crystal; space group; method; shear modulus of elasticity [GPa]; Young's modulus [GPa]; ν; D_calc [g/cm³]; bulk modulus (K) [GPa]; A^U
tetragonal Mg4NiZn; #140; r2SCAN; 21.3; 56.8; 0.33; 3.33; 55.9; 4.2